Simulation summary

* rhombohedral CdI2 (cadmium iodide) in R-3m, sheet, 1-layer slab: r²SCAN+D3(BJ) electron affinity χ 3.72 eV
* RuCuAl4 in I4/mmm, Co substituting for Ru, 1 in 4: r²SCAN+rVV10 electronic density of states near the Fermi level (within about 0.4 eV) 0.436 states/eV per atom
* α-Ta2C in P-3m1, Ge substituting for Ta, 1 in 18: r2SCAN substitution energy 3.57 eV
* monoclinic Ag2Nb2SeS5 in Cm: PBEsol electronic density of states near the Fermi level (within about 0.4 eV) 0.139 states/eV per atom, ΔH_mix relative to AgNbSe3 (Cmcm) and AgNbS3 (Cmcm) -0.112 meV per atom
* Ni2Cu in C2/c, (001) surface, 4.0 Å film: PBEsol surface formation energy 2.01 J/m2
* monoclinic Ag2HgGeS2Te2 in C2: PBEsol E_f -0.13 eV atom⁻¹
* monoclinic Ag2SiTe3 in P21/c, (010) facet, t_film = 10.9 Å: PET-OMAD-S (machine-learned potential) surface formation energy 0.25 J/m2
* orthorhombic intermetallic Hf6VZn5 in Cmmm, (010) facet, t_film = 6.9 Å: r2SCAN electronic density of states near the Fermi level (within about 0.2 eV) 0.649 states/eV per atom, spin polarization near EF 12.29 %, max. atomic spin moment ms 1.262 μB